At the r2SCAN+rVV10 level, an isolated Co adatom on Al(111) whose top layer contains Mg at a fraction of 1/4 (remark: the adatom is metastable, as it's lower once it enters or rearranges the surface; functionals disagree on its spin; the added element's arrangement is assumed) shows a d_min(adatom–Al) at the lowest-energy adsorption site of 2.35 angstrom, a perpendicular height over the clean surface's highest atom, in the most favorable site of 1.21 angstrom and an adatom local spin magnetic moment, magnitude, by Hirshfeld analysis at the energetically most favorable site of 1.84 Bohr magnetons.